* GaInS3 (Cmc2_1), uniaxially strained by -3% along [100], zero transverse strain: rVV10 strain energy per atom 7.165 meV per atom, uniaxial stress σ (positive in tension) -3.428 GPa
* Mg2Y6Ga3Si (I4mm), -1.6% biaxial strain in the (001) plane: MACE-MPA-0 (machine-learned potential) strain energy per atom 1.422 meV per atom, mean biaxial stress (tension positive) -0.499 GPa
* Ge3Ga3Sb3SeS2 (P31m), uniaxial [11-20] strain of +1%: MACE-MPA-0+D3(BJ) (machine-learned potential) strain energy per atom 0.297 meV per atom, uniaxial stress σ (positive in tension) 0.359 GPa
* ordered Mg0.5Zn0.5S (P-4m2), biaxial ε∥ = +2%, (001) plane: DFT (r2SCAN) strain energy per atom 3.452 meV per atom, mean biaxial stress (tension positive) 1.326 GPa
* TlSiS3 (P-31m), biaxial ε∥ = +1%, (0001) plane: r2SCAN+D4 strain energy per atom 1.743 meV per atom, mean biaxial stress (tension positive) 1.275 GPa
* ScYO4 (Cm), (010) in-plane biaxial strain of +2%, no out-of-plane cell relaxation: DFT (PBEsol) strain energy per atom 10.39 meV per atom, mean biaxial stress (tension positive) 6.946 GPa
* CuAu-ordered Ga0.5Al0.5N, +3.38% shear, axes [100] and [001]: DFT (r2SCAN) strain energy per atom 6.821 meV per atom, shear stress σs 5.904 GPa
* SnAg4Sb (P4/mmm), (110) in-plane biaxial strain of +1.5%, no out-of-plane cell relaxation: PET-MAD-S 1.6 (machine-learned potential) strain energy per atom 4.757 meV per atom, mean biaxial stress (tension positive) 2.397 GPa
* c-boron phosphide, +1.5% shear, axes [110] and [001]: GFN1-xTB (tight binding) strain energy per atom 1.330 meV per atom, shear stress σs 2.385 GPa
* NbHfLaO6 (P-31c), biaxial ε∥ = -0.5%, (0001) plane: r2SCAN-L strain energy per atom 0.782 meV per atom, mean biaxial stress (tension positive) -1.446 GPa
* Cu2HgSiSeTe3 (Cm), -3.6% uniaxial strain along [100], other dimensions held: PET-OMAD-S (machine-learned potential) strain energy per atom 9.227 meV per atom, uniaxial stress σ (positive in tension) -3.270 GPa
* cubic trivanadium silicide, uniaxially strained by +1.6% along [111], zero transverse strain: MACE-MPA-0 (machine-learned potential) strain energy per atom 2.491 meV per atom, uniaxial stress σ (positive in tension) 3.809 GPa
* chalcopyrite cadmium tin phosphide (I-42d), +1.5% shear, axes [110] and [001]: r2SCAN+D3(BJ) strain energy per atom 0.767 meV per atom, shear stress σs 0.652 GPa
* cesium hexafluoroaurate (R-3m), biaxial ε∥ = -0.5%, (0001) plane: r2SCAN+SOC strain energy per atom 0.127 meV per atom, mean biaxial stress (tension positive) -0.220 GPa
* GaAuTe2 (I-42d), uniaxial [110] strain of +2.4%: DFT (LDA) strain energy per atom 3.157 meV per atom, uniaxial stress σ (positive in tension) 1.487 GPa
* tungsten trioxide (P-42_1m), biaxial ε∥ = -1.5%, (100) plane: DFT (r2SCAN) (remark: doubtful: the cells may differ in a second way, such as a distortion that only some of them made, so their differences needn't come from the stated change) strain energy per atom -0.952 meV per atom
* rutile SnO2 (P42/mnm), +1.5% biaxial strain in the (100) plane, other dimensions held: rigid-ion Morse (force field) strain energy per atom 8.021 meV per atom, mean biaxial stress (tension positive) 6.906 GPa
* Ni4PdCo (Cmmm), biaxial ε∥ = +2.25%, (001) plane: PET-OMat-S (machine-learned potential) strain energy per atom 7.755 meV per atom, mean biaxial stress (tension positive) 4.490 GPa
* ordered Cd0.4Hg0.6Te (R3m), biaxial ε∥ = -3%, (0001) plane: N12 strain energy per atom 15.44 meV per atom, mean biaxial stress (tension positive) -2.305 GPa
* Nb2SrBa3O9 (P-3m1), biaxial ε∥ = -1.2%, (0001) plane: DFT (LDA) strain energy per atom 2.700 meV per atom, mean biaxial stress (tension positive) -2.401 GPa
* CuAu-ordered InGaP2 (P-4m2), +0.5% uniaxial strain along [001]: MACE-MPA-0 (machine-learned potential) strain energy per atom 0.126 meV per atom, uniaxial stress σ (positive in tension) 0.337 GPa
* TaYAs (I4/mmm), biaxial ε∥ = +0.75%, (001) plane: hybrid DFT (HSE06) strain energy per atom 2.127 meV per atom, mean biaxial stress (tension positive) 2.051 GPa
* GaAgFr2F6 (Fm-3m), biaxial ε∥ = +0.75%, (111) plane: DFT (r2SCAN) strain energy per atom 0.449 meV per atom, mean biaxial stress (tension positive) 0.538 GPa
* LiIBr2 (P6_3/mmc), uniaxial [1-100] strain of +2%: DFT (PBEsol) strain energy per atom 0.635 meV per atom, uniaxial stress σ (positive in tension) 0.330 GPa